{"formula": "tetragonal KCdAs", "sg": "P4/nmm", "xc": "the RPA on a second structure type (on r2SCAN's orbitals)", "relative energy of the half-Heusler form by the RPA [meV per atom]": 261}
{"formula": "NaCdAs", "sg": "P4/nmm", "xc": "the RPA on a second structure type (on r2SCAN's orbitals)", "relative energy of the half-Heusler form by the RPA [meV per atom]": 33}
{"formula": "tetragonal ZrVSi", "sg": "P4/nmm", "xc": "the RPA on a second structure type (on r2SCAN's orbitals)", "relative energy of the half-Heusler form by the RPA [meV per atom]": 634, "absolute RPA energy difference from the half-Heusler form [meV per atom]": 634}
{"formula": "RbZnBi", "sg": "P63/mmc", "xc": "the RPA on a second structure type (on r2SCAN's orbitals)", "relative energy of the half-Heusler form by the RPA [meV per atom]": 288, "absolute RPA energy difference from the half-Heusler form [meV per atom]": 288}